[r2SCAN+rVV10] tetragonal InAlSe₂ (I4/mcm), at T = 300 K: median speed of heat-carrying phonons along the highest-κ direction = 2.3 km s⁻¹, median lifetime of the phonons responsible for heat conduction along the easiest heat-flow direction = 3.5 ps